First-principles data

## bare, unpassivated (-111) surface of the monoclinic polymorph of ZrO2, S atom (in CH3S; bonded to C, and to 2 Zr of the surface; accepting an H bond from O) of reacted MeSH (split into CH3S (on Zr) and H (on O)), adsorbate coverage of 0.75 per nm²
r²SCAN ΔSCF on r²SCAN+rVV10 geometries results
remark: not checked against measurements; other products may be lower
core-level S 2p3/2 binding-energy shift (relative to S bonded to H and C in gaseous MeSH): -2.81 eV
initial-state part of the S 2p3/2 shift (relative to S bonded to H and C in gaseous MeSH): -0.38 eV
final-state (screening) part of the S 2p3/2 shift (relative to S bonded to H and C in gaseous MeSH): -2.43 eV